crystal  symmetry  case  method  remark  result
amorphous SiO2 with 4.1 OH per 100 Å² of surface  -  methoxo(methyl)bis(methylcyclopentadienyl)hafnium adsorbed on a full inhibitor layer of trimethoxy(propyl)silane (bound by Si(nPr)(OMe)3 + H* → SiC5H13O2* + CH4O; 2.8 per nm²), 1.45 nm² surface unit cell  transition-state theory on ωB97M-V//r2SCAN+rVV10  not checked against measurements; one patch of a glass that a learned potential made; the slab has a lower form; with estimated vibrations  log10 of the rate coefficient for molecular desorption in s⁻¹ at 150 °C 10.3; log10 of the rate coefficient for molecular desorption in s⁻¹ at 250 °C 12.0; log10 of the rate coefficient for molecular desorption in s⁻¹ at 350 °C 13.0
bare Mo(110)  -  dicarbonyl(methylcyclopentadienyl)(nitrosyl)molybdenum adsorbed on a full inhibitor layer of bis(dimethylamino)dimethylsilane (bound by SiMe2(NMe2)2 → SiC6H17N2* + ½ H2; 2.0 per nm²), less one molecule per cell,, 1.54 nm² cell, gas at 10 Pa  transition-state theory on r2SCAN+rVV10  not checked against measurements; the adsorbed molecule has taken so much charge that it has all but reacted; with estimated vibrations  log10 θeq of the intact molecule at 250 °C, neglecting reactions 0.0
CoSi2  Fm-3m  fluorite-type structure, in biaxial tension in (111), equal strains in the plane, free along its normal  RPBE  past the first instability in r2SCAN  in-plane Cauchy stress (σ1 + σ2)/2 under 18% biaxial strain 27.8 GPa; in-plane Cauchy stress (σ1 + σ2)/2 under 20% biaxial strain 27.9 GPa; in-plane Cauchy stress (σ1 + σ2)/2 under 22% biaxial strain 27.6 GPa; in-plane Cauchy stress (σ1 + σ2)/2 under 24% biaxial strain 27.1 GPa
pristine α-Al2O3(0001)  -  band of the antisymmetric C-H stretch of CH3 bonded to Si (the higher in wavenumber of 2 such; 3 modes per cell) at the reacting site after the step SiMe3(NMe2) → SiMe3* + NMe2*, 1.4 nm² supercell  GGA-PBEsol  not checked against measurements; the product may have lower forms  infrared intensity I⊥ (per cell, field perpendicular to the surface plane) 0.1 km/mol
GaN  P63mc  Ca_Ga at the (10-10) IDB* inversion domain boundary, q = -1  HSE06 on r2SCAN geometries  not checked against measurements  ΔE_seg (site adjacent to the fault plane, nearest position, negative = segregation favored) -0.183 eV
gaseous [Ti(iPr)4]2  -  -  PBE0-D3(BJ)  -  μ 0.09 D; HOMO eigenvalue -6.49 eV; calculated frontier orbital energy gap 5.42 eV; zero-point vibrational energy 1931.4 kJ/mol; absolute entropy at 298 K (standard state) 1061 J/(mol K); calculated harmonic wavenumber of the strongest IR absorption band 3006 1/cm
cyclic C(CHCH3)CHCHCHCH adsorbed on the Ni(111) surface  -  -  detailed balance with unit sticking on r2SCAN+rVV10//rev-vdW-DF2  the same calculation in rev-vdW-DF2 missed its lab check on binding energies  log10 of the desorption rate constant in s⁻¹ at 200 °C -13.0; log10 of the desorption rate constant in s⁻¹ at 300 °C -7.5; log10 of the desorption rate constant in s⁻¹ at 400 °C -3.6
amorphous Al2O3 capacitor with TiN(001) electrodes and 5.2 excess O atoms per nm²  -  N atom (bonded to 1 N at 1.35 Å and 3 Ti at 1.94 to 2.20 Å; bonded to the added N; in the electrode's outer plane) at interstitial N (1.0 Å outside the electrode's outer plane) in a stack  r2SCAN ΔSCF  atoms' shifts narrowly missed their lab check; one small model of the interface; the stack has a lower, rebuilt form; includes a wider rearrangement of the stack; atoms move off their sites  N 1s binding energy relative to the Fermi level, calibrated to one measured line 397.95 eV; ΔBE of N 1s (reference: mean line inside the electrode, defect absent) 0.66 eV
an isolated pair of neutral Pd and Xe atoms  -  lowest electronic state found, relative to the separate atoms  scalar-relativistic CCSD(T)  not checked against measurements  interaction energy ΔE_int at 0.35 Å 9193.8 eV; interaction energy ΔE_int at 0.4 Å 6383.0 eV; interaction energy ΔE_int at 0.45 Å 4629.7 eV; interaction energy ΔE_int at 0.5 Å 3441.9 eV; interaction energy ΔE_int at 0.6 Å 1954.6 eV; interaction energy ΔE_int at 0.7 Å 1135.0 eV
an O vacancy holding one H in amorphous In-Sn-Zn oxide (In:Sn:Zn = 3:1:2)  -  mean over sites  HISS  a learned potential made the glass; not checked against measurements; leaves out levels buried in the valence band, so may be too shallow; some of its traps are shallow in r2SCAN, and may ionise in a larger cell  occupied defect Kohn–Sham eigenvalue relative to the CBM, charge -1 -0.96 eV
InGaZnO4 (amorphous)  -  O atom (neighbours Ga at 1.84 Å (which has 4 O), In at 2.06 Å (4 O), In at 2.22 Å (6 O); 2.46 Å from the defect) at an O vacancy (charge +2; the missing O was bonded to 2 In and 1 Ga; nearest metals Ga at 2.1 Å, In at 2.5 Å, In at 2.5 Å, Ga at 2.6 Å and Ga at 3.3 Å)  r2SCAN with a full core hole  such values missed their lab check; a learned potential made the glass  O K-edge XAS onset shift vs. the same atom in the defect-free structure -0.36 eV; shift in the center of gravity of the O K-edge absorption relative to the same atom without the defect -0.05 eV
4H-SiC (P63mc) with Bi on 2.08% of the Si sites (1.0×10²¹ cm⁻³)  -  periodic array of neutral dopants, site beside 4 C (quasi-cubic), at the undoped r2SCAN lattice, site symmetry 3m, no spin-orbit coupling  TASK on r2SCAN geometries  not checked against measurements; another form is close in energy, and other methods may prefer it  doping-induced shift of the lowest majority-spin CBM sublevel -0.682 eV; majority-spin spectral weight of the lowest CBM sublevel 11 %; shift ΔE of the second-lowest CBM-derived majority-spin level upon doping -0.065 eV; spectral weight of the second-lowest level into which the conduction band edge splits (majority spin) 65 %; shift on doping of the third-lowest level into which the conduction band edge splits (majority spin) 0.088 eV; spectral weight of the third-lowest level into which the conduction band edge splits (majority spin) 19 %
CH3NC(CH3)NCH* → CH3NC(CH3)N* + CH* on Al-terminated RuAl(100)  -  -  harmonic transition-state theory on optB88-vdW//rev-vdW-DF2  the same calculation in rev-vdW-DF2 missed its lab check on barriers; the program warned about an electronic state  log10 of the site-normalized backward rate constant in s⁻¹ at unit coverages, 300 °C 1.4
I-exchanged Si(111):H (one H per top Si atom) with 2.6 H per nm² converted to I  -  removal of one surface atom as SiI(g), surface unit cell of 1.15 nm²  HSE06//r2SCAN+rVV10  not checked against measurements; an upper bound  energy required for removal at the least strongly held site found, any ligands being taken from the surface 6.29 eV
Sc-doped m-Hf0.5Zr0.5O2 (P21/c), 6.25 cat% Sc, with 1.56% compensating O vacancies  -  Hf15Zr15Sc2O63 SQS supercell, one configuration, matched to the polar phase's (111) plane at -2% biaxial strain, own lowest-energy orientation  r2SCAN+rVV10  not checked against measurements; the monoclinic phase is strongly distorted  min(apc, bpc, cpc) 5.053 Å; length of the middle pseudocubic axis 5.140 Å; long-axis lattice parameter of the pseudocubic cell 5.319 Å
gaseous Zr(MeCp)(OMe)3  -  -  PBE0-D3(BJ)  -  d_min(Zr-C), central atom to ligand 2.525 Å; longest center-to-ligand Zr-C distance 2.545 Å; Zr-L bond length (L bound through O) 1.935 Å; intrinsic atomic orbital (IAO) charge of the central Zr atom 1.52 e; net Bader charge on the Zr center 2.50 e
third intermediate in the aqueous cleavage of the Si-N bond of Si(NHSiH3)2F-NHSiH3 (a cluster model of silicon nitride) by water (helped by HF)  -  3 further explicit waters, etchant at 1 mol/L, associative path; at this point: adduct  B3LYP-D4/C-PCM  -  interatomic distance r(Si-N) for the bond to the departing group 2.000 Å; internuclear separation R(Si–O) of the new bond 1.688 Å; angle of the new bond relative to the bond to the leaving group 85 degrees
La⁺ + Cl dissociation channel of isolated LaCl⁺  -  -  ωB97M-V//ωB97X-D3(BJ)  not checked against measurements; an atom's spin-orbit lowering may be too small  E_diss at 0 K 4.99 eV
rutile GeO2  P42/mnm  C hopping between interstitial positions, path: the lowest for long-range travel along one line, charge +4  r2SCAN meta-GGA  not checked against measurements  diffusion barrier at -1.5% volume change under isotropic (hydrostatic) strain 1.294 eV; diffusion barrier at +1.5% volume change under isotropic (hydrostatic) strain 1.276 eV; migration barrier Em (ε_biaxial = -2%, (001) plane) 0.972 eV; migration barrier Em (ε_biaxial = +2%, (001) plane) 1.585 eV; lowest migration barrier over all orientations with uniaxial stress along [100] giving -1% strain 1.291 eV; lowest migration barrier over all orientations with uniaxial stress along [100] giving +1% strain 1.369 eV
CH3OH adsorbate on a Sc/Si-terminated ScSi(010) slab (bulk axes c < a < b)  -  -  r2SCAN+rVV10//rev-vdW-DF2  the same calculation in rev-vdW-DF2 missed its lab check on binding energies; the program warned about an electronic state  Gibbs adsorption energy within the harmonic approximation at 200 °C and 10 Pa 0.14 eV; Gibbs adsorption energy within the harmonic approximation at 300 °C and 10 Pa 0.37 eV; Gibbs adsorption energy within the harmonic approximation at 400 °C and 10 Pa 0.60 eV
the sublimation Sm(C2H12B2N)3(s) → Sm(C2H12B2N)3(g) (C2H12B2N has SMILES [BH3-][N+]([BH3-])(C)C)  -  chain structure, space group P21/c, 4 formula units per primitive cell  r2SCAN+rVV10//rev-vdW-DF2  the same calculation in rev-vdW-DF2 missed its lab check on differences between like compounds  E_sub (no ZPE or thermal corrections) 132.9 kJ/mol; ΔH_subl at 298 K (est., static energy less 2RT) 128.0 kJ/mol
the aqueous cleavage of the Si-Si bond of SiH(SiH3)2-SiH3 (a cluster model of silicon) by HF with H3O⁺  -  3 further explicit waters, etchant at 1 mol/L, its parts already together, associative path  r2SCAN-D4/SMD//B3LYP-D4  this method missed its lab check  Gibbs free energy barrier at 25 °C (largest rise from the reactants or any preceding minimum) 152.4 kJ/mol; log10 of the reaction rate per bond in 1/s from the Eyring equation at 25 °C with the preassociated etchant complex at 1 M -13.9
surface reaction CH2C(O)O_ads → CH2_ads + CO2_ads over Ru(0001)  -  -  r2SCAN+rVV10//rev-vdW-DF2  the same calculation in rev-vdW-DF2 missed its lab check  Ea from the adsorbed reactant 1.24 eV
c-In2O3  -  Mg-for-In substitution complexed with a missing O atom, charge +2, spin 1/2, on the In site with 6 O at a mean 2.19 Å, about C1 symmetry, nucleus: O with 1 Mg at 2.03 Å and 2 In at 2.26 to 2.27 Å, with the most spin  PBEsol on HSE06 geometries  -  ¹⁷O isotropic hyperfine coupling constant -29.5 MHz; anisotropic ¹⁷O hyperfine coupling constant b (A∥ = a + 2b) -71.1 MHz; nuclear quadrupole coupling constant of ¹⁷O -7.03 MHz; Voronoi spin population of the atom 0.478 electrons
gas-phase fragmentation of SiCl2(NH3)⁺ to Cl⁺ and neutral SiCl(NH3)  -  -  ωB97M-V//ωB97X-D3(BJ)  not checked against measurements  E_diss at 0 K 9.68 eV
indium zinc oxide (amorphous, 1 In per 3 Zn)  -  Zn atom (bonded to 4 O; 3.58 Å from the defect) at an O vacancy holding two H (charge 0; as two H on metals; the missing O was bonded to 1 In and 3 Zn; nearest metals Zn at 2.1 Å, Zn at 2.1 Å, Zn at 2.3 Å, In at 2.3 Å and Zn at 3.2 Å)  r2SCAN meta-GGA  such values missed their lab check; a learned potential made the glass  zinc-67 quadrupolar coupling C_Q 22.4 MHz; asymmetry ηQ of the quadrupole coupling tensor 0.82
reaction In(CH3)3(g) + SiH2Cl2(g) → In(SiHCl2)(CH3)2(g) + CH4(g)  -  -  PW6B95-D3(BJ)//ωB97X-D3(BJ)  not checked against measurements  enthalpy of reaction at 298 K -58.7 kJ/mol
Ru_4 adsorbed on pristine rutile TiO2(110)  -  unreacted on the surface  rev-vdW-DF2  the same calculation in r2SCAN+rVV10 missed its lab check; depends on the slab's thickness  energy of the heaped or upright form less the flat-lying form -0.04 eV
single Ag atom on freestanding pristine monolayer PtS2 in the 1T phase  -  -  r2SCAN+rVV10  not checked against measurements; the highest hop lies on one face, not in the crossing  through-plane migration barrier across the sheet from the landing site 3.13 eV
N(CH3)2-covered Ni/Si-terminated NiSi(111)  -  1.16 nm² surface supercell  r2SCAN+rVV10//rev-vdW-DF2  not checked against measurements  average formation energy per adsorbate at a coverage of 0.9 nm⁻², relative to gas-phase CH4, NH3 and H2 0.75 eV; average formation energy per adsorbate at a coverage of 1.7 nm⁻², relative to gas-phase CH4, NH3 and H2 0.76 eV; average formation energy per adsorbate at a coverage of 2.6 nm⁻², relative to gas-phase CH4, NH3 and H2 0.76 eV; average formation energy per adsorbate at a coverage of 3.5 nm⁻², relative to gas-phase CH4, NH3 and H2 0.90 eV; average formation energy per adsorbate at a coverage of 4.3 nm⁻², relative to gas-phase CH4, NH3 and H2 1.05 eV; average formation energy per adsorbate at a coverage of 5.2 nm⁻², relative to gas-phase CH4, NH3 and H2 1.25 eV
amorphous In-Ga-Zn-O (In:Ga:Zn = 3:1:2)  -  O atom (bonded to 1 In, 1 Ga and 2 Zn; 3.60 Å from the defect) at an O vacancy (charge 0; the missing O was bonded to 1 In, 2 Ga and 1 Zn; nearest metals In at 1.7 Å, Ga at 2.0 Å, Zn at 2.1 Å, Ga at 2.2 Å and In at 3.7 Å)  r2SCAN meta-GGA  such values missed their lab check; a learned potential made the glass; it may ionize in a larger cell  ¹⁷O quadrupole coupling constant (C_Q) -2.27 MHz; asymmetry ηQ of the quadrupole coupling tensor 0.89
pristine (010) facet of β-phase Ga2O3  -  surface Ga atom (bonded to 3 O, and to O of the adsorbate; 0.1 Å below the adsorbate-free surface's top heavy atom) beside reacted hexafluoroacetylacetone (enol) (split into C5HF6O2 (on Ga and O) and H (on O)), at a coverage of 0.73/nm²  PBEsol ΔSCF on r2SCAN+rVV10 geometries  its lab check passed, but had no case like this; the surface is metastable, as it has a lower form; other products may be lower  EB(Ga 2p3/2) − EB(substrate Ga 2p3/2) 0.35 eV